DFT results

1. (100) face of Si0.5Ge0.5 with a dimer reconstruction of 2×1 periodicity and one chemisorbed chlorine per dimer atom, recoil ejection of SiCl from the surface, kick along the outward normal to the group SiCl as a whole, which has 1 Si-Si and 2 Si-Ge bonds to the surface and whose Si lies 2.05 Å below the highest atom, 1.22 nm² cell at 0 K, one trajectory after a recoil of 7.958 eV: r²SCAN molecular dynamics change in SiCl height from 0 to 12.23 fs 0.59 angstrom, change in SiCl height from 0 to 23.89 fs 1.07 angstrom, change in SiCl height from 0 to 37.22 fs 1.53 angstrom, change in SiCl height from 0 to 57.04 fs 2.08 angstrom, change in SiCl height from 0 to 74.9 fs 2.51 angstrom, change in SiCl height from 0 to 99.19 fs 3.03 angstrom
2. gas-phase DEA reaction RuOF4 + e⁻ → RuF4⁻ + O: CCSD(T)//ωB97X-D3(BJ) (remark: not checked against measurements; some of this molecule's thresholds have a large triples correction) Eth (thermochemical, 0 K) -0.97 eV
3. thermal ALD of RhSi on Si-terminated MnP-type RhSi(011) (axes b < a < c) from Rh(C2H4)2Cp, then SiH4, then H2, doses: 10 Pa for 2 s then 100 Pa for 10 s then 100 Pa for 10 s, with 5 s purges: a mean-field microkinetic model on rev-vdW-DF2 (worse than guessing on published processes) (remark: this model missed its lab check; the model has no sink for the precursor's carbon, so any that stays limits growth; self-limited growth, with solid SiC favoured) net areal density of Rh atoms added per cycle at 300 °C 2.0 atoms/nm², net areal density of Si atoms added per cycle at 300 °C 2.7 atoms/nm²
4. Al2Ti in No. 65, titanium-on-aluminum antisite defect (Ti_{Al}), Al at 2d, with b > a: PBEsol + dilute-defect thermodynamics (remark: not checked against measurements; it's magnetic in only some functionals) low-temperature effective formation energy at exact stoichiometry 1.31 eV
5. a-SiO2 with an OH site density of 4.1 sites/nm², reaction [C2H2N3]* + Mo(CO)6 → [C2H2N3]Mo(CO)5* + CO at a full inhibitor layer of 1,2,4-triazole (bound by triazole + OH* → C2H2N3* + H2O; 3.4 per nm²), A = 1.45 nm² per cell: ωB97M-V//r²SCAN+rVV10 (remark: not checked against measurements; one patch of a glass that a learned potential made; the slab has a lower form) adsorbed-product state energy with respect to the isolated reactants -0.14 eV, overall reaction energy, separated reactants to separated products 0.06 eV
6. clean, 2×1-reconstructed (001) face of silicon, band of the wag of SiH2 bonded to two Si (one mode per cell) at the reacting site after the step SiH2(g) → SiH2* (at the two atoms of one dimer (bare Si and bare Si)), in-plane cell area of 2.4 nm²: GGA-PBEsol (remark: not checked against measurements; the product may have lower forms) absolute IR intensity A per cell (E-field perpendicular to the surface) 0.0 km/mol
7. pair of neutral Si and Ge atoms in vacuum, lowest-energy electronic solution found: scalar-relativistic r²SCAN HOMO level at 0.5 Å separation -4.39 eV, HOMO level at 0.6 Å separation -7.43 eV, HOMO level at 0.7 Å separation -7.45 eV, HOMO level at 0.8 Å separation -7.60 eV, HOMO level at 0.9 Å separation -7.71 eV, HOMO level at 1 Å separation -7.79 eV
8. ruthenium monoboride in No. 187: rev-vdW-DF2 (remark: not checked against measurements) enthalpy of formation -0.32 eV/atom